Simulation summary

At the optB88-vdW level, B<sub>10</sub>N<sub>8</sub>AsP (space group C222) shows a calculated band gap of 0.42 eV.

At the WC level, a neutral Mg self-interstitial (Mg<sub>i</sub>) in MgFe<sub>2</sub>P<sub>2</sub>O<sub>8</sub> (space group P1) (pure-element reservoirs, 26-atom supercell) (remark: doubtful: it includes the strain energy of another functional's geometry) shows a formation energy of -1.59 eV.

At the HSE06 level, Ge substituting for Ga (site 4 of 4) in Ga4Al2PSb5 (space group P3m1) (1 in 12) (remark: doubtful: it includes the strain energy of another functional's geometry) shows a ΔE<sub>sub</sub> of 1.35 eV.

At the r²SCAN+rVV10 level, Rb<sub>4</sub>K<sub>2</sub>AsBi (space group P3m1) (remark: doubtful: it includes the strain energy of another functional's geometry) shows a ΔH<sub>mix</sub> relative to K<sub>6</sub>AsBi (P-6m2) and Rb<sub>6</sub>AsBi (P-6m2) of 12.96 meV atom⁻¹.

At the HSE06 level, the (11-20) facet of LiTaO<sub>2</sub> (space group P6<sub>3</sub>/mmc) (4.3 Å thick) shows a calculated lowest direct band-gap energy E<sub>dir</sub> of 0.342 eV.

According to HSE06, InGa<sub>5</sub>P<sub>4</sub>As<sub>2</sub> (space group Pm) has a calculated max. energy gap near E<sub>F</sub> of 1.700 eV and a calculated E<sub>LUMO</sub> − E<sub>HOMO</sub> of 1.700 eV.

At the r²SCAN level, the (110) facet of PtZnIn (space group F-43m) (6.5 Å thick) shows a density of states within about 0.2 eV of the Fermi energy of 0.465 states/eV per atom.

At the MACE-MPA-0 (machine-learned potential) level, Fe<sub>6</sub>Co (space group I4/mmm) (remark: without LO-TO splitting) shows an ω<sub>max</sub>(Γ) of 259 cm^-1.

At the HSE06 level, the (110) facet of IrPtSi (space group F-43m) (6.0 Å thick) shows a WF of 5.36 eV.

At the r²SCAN+rVV10 level, a neutral O-site vacancy (V<sub>O</sub>) in Ba<sub>4</sub>NiO<sub>6</sub> (space group R-3c) (pure-element reservoirs, 44-atom supercell) shows a formation energy of 1.90 eV.

At the PET-OMat-S (machine-learned potential) level, Ti<sub>6</sub>NbVCo<sub>8</sub> (space group I4/mmm) shows a B<sub>0</sub> of 156 GPa.

At the HSE06 level, a Ge atom occupying a Ti lattice site (Ge<sub>Ti</sub>) in corundum-type Ti<sub>2</sub>O<sub>3</sub> (1 of 16 replaced) shows a ΔE<sub>sub</sub> of 5.59 eV.

According to SCAN+rVV10, the (110) surface of TiPt (space group P4/mmm) (17.7 Å film) has a calculated band gap of 0.00 eV.

According to PET-OMat-S (machine-learned potential), the (001) surface of Pt5B2 (space group C2/c) (11.4 Å film) has an E<sub>surf</sub> of 1.48 J/m^2.

At the optB88-vdW level, the (001) facet of Rb<sub>2</sub>MoO<sub>2</sub>S<sub>2</sub> (space group C2/c) (4.2 Å thick) shows an IP of 5.54 eV.

According to r²SCAN, a neutral H interstitial in TiNb2Al2 (space group P4/mbm) (30-atom cell, from the pure elements) has a formation energy of -1.01 eV.

At the r²SCAN level, a neutral vanadium-site vacancy (v<sub>V</sub>) (16-fold site) in V<sub>5</sub>Cr (space group P6<sub>3</sub>/mmc) (36 atoms per supercell) shows a density of states within about 0.4 eV of the Fermi energy of 0.919 states/eV per atom.

At the r²SCAN level, neutral Ti on the Hf site (Ti<sub>Hf</sub>) in HfTiSe<sub>4</sub> (space group Imma) (24 atoms per supercell) shows a mean radial displacement of the defect's first coordination shell (positive outward) of -0.079 Å and a maximum host-atom displacement of 0.090 Å.

According to HSE06, CuGaOS (space group P21/c) has a ΔE<sub>f</sub> of -1.08 eV/atom.

At the LDA level, an Al atom occupying a Pt lattice site (Al<sub>Pt</sub>) in a sheet of PtSe<sub>2</sub> (1 of 12 replaced) shows a WF of 6.04 eV.

According to r²SCAN, a thin (11-20)-oriented layer of BaLaAu<sub>4</sub> (film thickness ~7 Å, plane indexed on the ordered lattice) has a WF of 3.36 eV.

At the r²SCAN+rVV10 level, the (101) surface of Hf4FePt (space group P4/mcc) (8.3 Å film) shows an E<sub>surf</sub> of 2.26 J/m^2.

According to LDA, a Cl atom occupying a Te lattice site (Cl<sub>Te</sub>) (site 1 of 3) in Hg<sub>6</sub>SeTe<sub>5</sub> (space group P2) (1 of 10 replaced) has a calculated max. energy gap near E<sub>F</sub> of 0.233 eV and a calculated E<sub>LUMO</sub> − E<sub>HOMO</sub> of 0.000 eV.

At the rVV10 level, a Cu atom occupying a Mn lattice site (Cu<sub>Mn</sub>) (next to 3 Br and 3 Cl) in Mn<sub>2</sub>Cl<sub>2</sub>BrI (space group Cm) (1 of 8 replaced) shows a ΔE<sub>sub</sub> of 1.43 eV.